Simulation summary

According to DFT-PBEsol, Zr36Cd18N19 (P3m1) has an atomic volume of 16.9 Å³/atom.

According to DFT-r2SCAN, the (001) surface of LuThSi2 (C2/c) has a specific surface energy of 1.14 J/m2.